Computed values

Formula & Symmetry & System & Functional & Heat of formation [eV per atom] & lab value \\
\hline
CaO2 & C2/c, #15 & non-spin-polarized & DFT (r2SCAN) & -2.16 & CaO2 (I4/mmm): formation enthalpy = -157.5 kcal/mol, or -2.277 eV/atom \\
orthorhombic RuB2 & - & - & DFT (r2SCAN) & -0.31 & - \\
La2Sr2As3 & R-3m, #166 & - & r2SCAN+rVV10 & -1.48 & - \\
Mg2CuO3 & P4/nmm, #129 & - & r2SCAN+U+rVV10 & -2.24 & - \\
IrGd2O6 & P2/c, #13 & - & DFT (r2SCAN) & -2.42 & - \\
Bi2MnHo3Ca3 & P-62m, #189 & - & DFT (r2SCAN) & -0.54 & - \\
Sn2CuNi11Te2Se2 & P4mm, #99 & - & DFT (r2SCAN) & -0.16 & - \\
Y7RbTe20 & Cm, #8 & - & r2SCAN+rVV10 & -1.15 & - \\